Calculated properties

DFT (r2SCAN) predicts that a Nb-on-Al substitution (Nb_Al) in A15 AlV3 (x_Nb = 12.5%) has a mean density of states in a window of roughly ±0.4 eV centred on EF of 1.290 states/eV per atom.
HISS+SOC predicts that the (100) surface of Zn3SSe2 [I-4m2] (7.8 Å film) has a calculated minimum direct energy gap of 3.430 eV.
DFT (r2SCAN) gives the (110) surface of Fe4MgRh5 [P4/mmm, no. 123] (4.2-Å-thick slab) a mean density of states in a window of roughly ±0.2 eV centred on EF of 0.504 states/eV per atom, a spin polarisation in the vicinity of the Fermi level of -47.54 % and a largest local spin magnetic moment μ_spin of 3.474 μ_B.
mBEEF gives S substituting for C in V4ZnGeC2 [P-6m2] (1 in 8) (remark: doubtful: it includes the strain energy of another functional's geometry) a substitutional energy of 1.2 eV.
DFT (r2SCAN) gives half-Heusler TiNiGe [F-43m] a heat of formation of -0.8 eV per atom.
DFT (r2SCAN) gives a Ni-on-Cu substitution (Ni_Cu) (14-fold site) in Al6Cu2RuW [C2, no. 5] (1-in-6 replacement) a substitutional energy of -0.8 eV.
hybrid DFT (HSE06) predicts that Ni6Si4Zr [P-6m2, no. 187] has a bulk modulus K of 204 GPa.
DFT-PBEsol gives the (11-20) surface of AuK5P2 [R-3m, no. 166] (11.1-Å-thick slab) a nearest-neighbor distance averaged over all atoms of 2.903 Å, a film thickness measured between the outermost atomic centers of 9.307 Å and a smallest interatomic separation of 2.376 Å.
r2SCAN+rVV10+SOC predicts that the (11-20) surface of ordered Ca2NBr0.5I0.5 [R-3m, no. 166] (9.3-Å-thick slab) has a CBM depth below vacuum of 2.0 eV.
DFT (r2SCAN) predicts that a neutral C-on-Al antisite in Ta5WAl2C4 [P-3m1] (48-atom cell) has an average nearest-neighbor outward relaxation at the defect site of -0.025 Å and a maximum host-atom displacement of 0.151 Å.
N12 gives EuKO3Pd [C2/m, no. 12] a largest local spin magnetic moment μ_spin of 6.193 μ_B.
DFT-PBEsol gives Sn4CdHg3S8 [P-3m1] a volume of 25 A^3/atom.